{"formula": "H-covered Si(001)-2×1 with rebonded SB steps", "case": "reaction H* + H* → H2(g) (recombinative desorption) at the two atoms of the upper terrace's last dimer (Ge-H and Ge-H), 4.73 nm² cell", "xc": "transition-state theory on HSE06-D3(BJ)//r2SCAN+rVV10", "remark": "r2SCAN+rVV10 missed its lab check on barriers", "log₁₀ of the first-order rate constant for barrier crossing at 400 °C, in s⁻¹": -1.5, "log₁₀ of the first-order rate constant for barrier crossing at 600 °C, in s⁻¹": 2.0, "log₁₀ of the first-order rate constant for barrier crossing at 800 °C, in s⁻¹": 4.2, "log₁₀ of the first-order rate constant for barrier crossing at 1000 °C, in s⁻¹": 5.8}
{"formula": "α-cristobalite SiO₂(101) with 4.9 Q3 silanols (single Si-OH) per nm²", "case": "reaction O-H* + SiMe3(NC4H8) → O-SiMe2(NC4H8)* + CH4 (first ligand exchange), cell cross-section 1.63 nm² parallel to the surface", "xc": "transition-state theory on HSE06-D3(BJ)//r2SCAN+rVV10", "remark": "r2SCAN+rVV10 missed its lab check on barriers", "log10 of the surface reaction rate constant in s⁻¹, starting from the adsorbed state, at 100 °C": -14.6, "log10 of the surface reaction rate constant in s⁻¹, starting from the adsorbed state, at 200 °C": -9.1, "log10 of the surface reaction rate constant in s⁻¹, starting from the adsorbed state, at 300 °C": -5.5, "log10 of the surface reaction rate constant in s⁻¹, starting from the adsorbed state, at 400 °C": -3.0}
{"formula": "Si(001)-2×1 with H background coverage around the reaction site and one Sb surface atom at the nearest like site not bonded to that site", "case": "reaction Cl* + H* → HCl(g) (recombinative desorption) at neighbouring atoms of two dimers in one row (Si-Cl and Si-H), Sb without H, 2.36 nm² supercell", "xc": "transition-state theory on RPBE//r2SCAN+rVV10", "remark": "r2SCAN+rVV10 missed its lab check on barriers; the products lie above the transition state", "log₁₀ of the first-order rate constant for barrier crossing at 400 °C, in s⁻¹": -5.9, "log₁₀ of the first-order rate constant for barrier crossing at 600 °C, in s⁻¹": -1.3, "log₁₀ of the first-order rate constant for barrier crossing at 800 °C, in s⁻¹": 1.6, "log₁₀ of the first-order rate constant for barrier crossing at 1000 °C, in s⁻¹": 3.5}
{"formula": "Si(001)-(2×1):H", "case": "reaction SiCl2(g) + H* → SiHCl2* (insertion in a surface bond) at a surface Si atom, cell cross-section 2.36 nm² parallel to the surface", "xc": "transition-state theory on HSE06-D3(BJ)//r2SCAN+rVV10", "remark": "not checked against measurements", "log10 of the surface reaction rate constant in s⁻¹, starting from the adsorbed state, at 800 °C": 9.0, "log10 of the surface reaction rate constant in s⁻¹, starting from the adsorbed state, at 1000 °C": 9.5}
{"formula": "clean silicon (001) 2×1 surface with one arsenic atom just beneath the site", "case": "reaction SiH2Cl2(g) → SiHCl2* + H* (dissociative adsorption) at the two atoms of one dimer (bare Si and bare Si), cell cross-section 2.36 nm² parallel to the surface", "xc": "transition-state theory on rev-vdW-DF2//r2SCAN+rVV10", "remark": "r2SCAN+rVV10 missed its lab check on barriers", "log10 of the surface reaction rate constant in s⁻¹, starting from the adsorbed state, at 800 °C": 10.7}
{"formula": "hydroxylated HfO₂ (monoclinic) (001), 7.6 bridging OH/nm^2", "case": "reaction O-H* + AlMe2Cl → O-AlMeCl* + CH4 (first ligand exchange), cell cross-section 1.06 nm² parallel to the surface", "xc": "transition-state theory on RPBE//r2SCAN+rVV10", "remark": "r2SCAN+rVV10 missed its lab check on barriers", "log10 of the surface reaction rate constant in s⁻¹, starting from the adsorbed state, at 100 °C": 7.9, "log10 of the surface reaction rate constant in s⁻¹, starting from the adsorbed state, at 200 °C": 8.9, "log10 of the surface reaction rate constant in s⁻¹, starting from the adsorbed state, at 300 °C": 9.6, "log10 of the surface reaction rate constant in s⁻¹, starting from the adsorbed state, at 400 °C": 10.0}
{"formula": "(0001) surface of β-Si₃N₄ covered by 6.0 NH₂ and 6.0 NH per nm²", "case": "reaction N-H* + ZnEt2 → N-ZnEt* + C2H6 (first ligand exchange), cell cross-section 1.50 nm² parallel to the surface", "xc": "transition-state theory on ωB97M-V//r2SCAN+rVV10", "remark": "r2SCAN+rVV10 missed its lab check on barriers", "log10 of the surface reaction rate constant in s⁻¹, starting from the adsorbed state, at 300 °C": 0.8, "log10 of the surface reaction rate constant in s⁻¹, starting from the adsorbed state, at 400 °C": 2.5}
{"formula": "amorphous InGaZnO₄ with an areal OH density of 6.9 groups/nm²", "case": "reaction O-H* + O-Hf(NEtMe)3* → (O)2Hf(NEtMe)2* + HNEtMe (later ligand exchange; following O-H* + Hf(NEtMe)4 → O-Hf(NEtMe)3* + HNEtMe; the grafted Hf is bonded to two O of the surface), cell cross-section 1.16 nm² parallel to the surface", "xc": "transition-state theory on RPBE//r2SCAN+rVV10", "remark": "r2SCAN+rVV10 missed its lab check on barriers; a higher saddle may lie on the way; may be largely strain; one patch of a glass that a learned potential made; the products lie above the transition state", "common logarithm of the rate constant in s⁻¹ for going from the path's initial state over the barrier at 100 °C": 5.4, "common logarithm of the rate constant in s⁻¹ for going from the path's initial state over the barrier at 200 °C": 6.9, "common logarithm of the rate constant in s⁻¹ for going from the path's initial state over the barrier at 300 °C": 7.9, "common logarithm of the rate constant in s⁻¹ for going from the path's initial state over the barrier at 400 °C": 8.6}